{"formula": "CoNi2Al3", "sg": "P4/mmm", "case": "lattice parameters set to CoNi2Ga3 values", "xc": "PBEsol", "DOS within ~0.2 eV of EF [states/eV per atom]": 0.478, "arithmetic mean of the Voigt and Reuss shear moduli [GPa]": 86.69, "Young's modulus (Voigt–Reuss–Hill average) [GPa]": 222.2, "C12 [GPa]": 117.2, "C13 [GPa]": 142.6, "C44 [GPa]": 129.9}
{"formula": "TiVIr6", "sg": "P-6m2", "case": "at 10 GPa", "xc": "r2SCAN+D3(BJ)", "theoretical energy band gap [eV]": 0.00}
{"formula": "MoTa2Nb4", "sg": "C2/m", "case": "at 6 gigapascals", "xc": "r2SCAN", "longest Ta–X distance (X = first-shell neighbor) [angstrom]": 3.320, "volumetric strain [%]": -2.881}
{"formula": "Pd3Cd", "sg": "Pm-3m", "xc": "PET-OMAD-S (machine-learned potential)", "polycrystalline P-wave velocity [km s⁻¹]": 4.231, "polycrystalline transverse sound velocity [km s⁻¹]": 1.802, "Debye temperature from elastic wave velocities [K]": 243.4}
{"formula": "Zr5Si4", "sg": "R-3m", "xc": "r2SCAN", "DOS within ~0.2 eV of EF [states/eV per atom]": 0.328}
{"formula": "Pb4SSe2Te", "sg": "P2/m", "xc": "PET-OMAD-S (machine-learned potential)", "arithmetic mean of the Voigt and Reuss shear moduli [GPa]": 22.44, "Young's modulus (Voigt–Reuss–Hill average) [GPa]": 58.17, "Voigt-Reuss-Hill Poisson ratio ν_VRH": 0.296, "polycrystalline P-wave velocity [km s⁻¹]": 3.078, "polycrystalline transverse sound velocity [km s⁻¹]": 1.656, "Debye temperature from elastic wave velocities [K]": 179.0}
{"formula": "Sc4PdPt2Ga", "sg": "R-3m", "xc": "r2SCAN", "ρ [g/cm3]": 8.605, "mean nearest-neighbour distance [angstrom]": 2.830, "cell parameter a [angstrom]": 4.668, "cell parameter along the c axis [angstrom]": 22.89, "average nearest-neighbor distance at the 14-coordinate Pt site [angstrom]": 3.050}
{"formula": "MoIr", "sg": "Pmma", "xc": "r2SCAN", "DOS within ~0.4 eV of EF [states/eV per atom]": 0.621}
{"formula": "PbGeAs2", "sg": "I-42d", "xc": "PBEsol", "remark": "without LO-TO splitting", "highest-frequency Γ mode without LO–TO splitting [1/cm]": 266}
{"formula": "Ti5Pt4Au", "sg": "P4/mmm", "xc": "PBEsol", "frequency of the lowest Γ-point optical mode (negative values denote imaginary frequencies) [1/cm]": 46.27}
{"formula": "SrAuO2", "sg": "P4/mmm", "xc": "LDA+U", "volume per atom [Å3/atom]": 14.5}
{"formula": "MgLi2SnS4", "sg": "I-42m", "xc": "HSE06", "theoretical energy band gap [eV]": 3.43}